Calculated properties

Task: estimate the PET-OMat-S (machine-learned potential) result for Pt2FeV (#123).
Answer: elastic constant C44 120.8 GPa, Poisson's ratio (Hill average) 0.182, longitudinal speed of sound in a polycrystal 4.294 km/s, transverse speed of sound in a polycrystal 2.677 km/s and elastic Debye temperature 364.8 K

Q: What does SevenNet-0 (machine-learned potential) give for MgCa2S3 (#164)?
A: The elastic constant C44 is 29.97 GPa, the Poisson's ratio (Hill average) is 0.313, the longitudinal speed of sound in a polycrystal is 6.229 km/s, the transverse speed of sound in a polycrystal is 3.251 km/s and the elastic Debye temperature is 389.8 K.

Q: What does EAM (force field) give for CuPtPd2 (#123)?
A: The elastic constant C44 is 84.03 GPa, the Poisson's ratio (Hill average) is 0.354, the longitudinal speed of sound in a polycrystal is 4.291 km/s, the transverse speed of sound in a polycrystal is 2.038 km/s and the elastic Debye temperature is 282.9 K.